Ta replacing Si at the (011) twin boundary of C54-type TiSi₂, 0.88 solute atoms per nm², axes named a < b < c | RPBE (remark: not checked against measurements) | segregation energy from the same sort of site in bulk TiSi₂ (negative if bound) at the most stable site -0.13 eV